DFT results

1. Ti(NMe2)4 adsorbed on Si(111), with one CH3 on each top Si atom, coverage 0.87 per nm², intact: r2SCAN+rVV10 surface deformation energy 0.00 eV, deformation energy of the adsorbate 0.04 eV, adsorbate-surface interaction energy E_int at the adsorbed geometry -0.56 eV, non-local dispersion part of the adsorption energy -0.44 eV
2. RuCp2 adsorbed on TiN(111), with a full layer of O in the places of the next N, and H on one O in three, adsorbed without dissociation, 1.08/nm²: r2SCAN+rVV10 (remark: an idealized termination) surface deformation energy 0.02 eV, deformation energy of the adsorbate 0.02 eV, adsorbate-surface interaction energy E_int at the adsorbed geometry -0.96 eV, non-local dispersion part of the adsorption energy -0.52 eV
3. RuCp2 adsorbed on bare monoclinic ZrO2(-111), adsorbed without dissociation, 0.75/nm²: r2SCAN+rVV10 surface deformation energy 0.12 eV, deformation energy of the adsorbate 0.02 eV, adsorbate-surface interaction energy E_int at the adsorbed geometry -1.06 eV, non-local dispersion part of the adsorption energy -0.51 eV
4. GeH₄ adsorbate on a clean NiAl(110) substrate, adsorbed without dissociation, 1.08/nm²: r2SCAN+rVV10 (remark: at best metastable, as a reacted form is lower in r2SCAN+rVV10) surface deformation energy 0.00 eV, deformation energy of the adsorbate 0.00 eV, adsorbate-surface interaction energy E_int at the adsorbed geometry -0.21 eV, non-local dispersion part of the adsorption energy -0.14 eV, ΔZPE of adsorption 0.01 eV, highest harmonic wavenumber of the adsorbate 2160 cm-1
5. BuSH adsorbed on amorphous SiO2 with 4.1 OH per nm², coverage 0.69 per nm², intact: r2SCAN+rVV10 (remark: one small patch, and a learned potential made the glass; the surface is metastable, as it has a lower form) surface deformation energy 0.11 eV, deformation energy of the adsorbate 0.01 eV, adsorbate-surface interaction energy E_int at the adsorbed geometry -1.06 eV, non-local dispersion part of the adsorption energy -0.44 eV
6. HfCl₄ adsorbed on amorphous Si₃N₄ (F: 4.3 nm⁻², NH: 4.3 nm⁻²), adsorbed without dissociation, 0.86/nm²: r2SCAN+rVV10 (remark: one small patch, and a learned potential made the glass; the surface is metastable, as it has a lower form) surface deformation energy 0.33 eV, deformation energy of the adsorbate 0.40 eV, adsorbate-surface interaction energy E_int at the adsorbed geometry -1.71 eV, non-local dispersion part of the adsorption energy -0.41 eV, ΔZPE of adsorption 0.02 eV, highest harmonic wavenumber of the adsorbate 375 cm-1
7. CoCp(CO)2 adsorbed on fluorinated α-Al2O3(0001), with 15.3 bridging F per nm², coverage 0.73 per nm², intact: r2SCAN+rVV10 surface deformation energy 0.01 eV, deformation energy of the adsorbate 0.00 eV, adsorbate-surface interaction energy E_int at the adsorbed geometry -0.49 eV, non-local dispersion part of the adsorption energy -0.36 eV
8. InCl₃ adsorbate on a clean NiSi(010) substrate, space group Pnma (No. 62, standard setting), b shortest, adsorbed without dissociation, 0.89/nm²: r2SCAN+rVV10 (remark: partly dissociated, with a bond stretched by over 18%; the thin slab distorts; the surface is metastable, as it has a lower form; at best metastable, as a reacted form is lower in r2SCAN+rVV10) surface deformation energy 0.25 eV, deformation energy of the adsorbate 3.65 eV, adsorbate-surface interaction energy E_int at the adsorbed geometry -7.49 eV, non-local dispersion part of the adsorption energy -0.57 eV, ΔZPE of adsorption 0.02 eV, highest harmonic wavenumber of the adsorbate 427 cm-1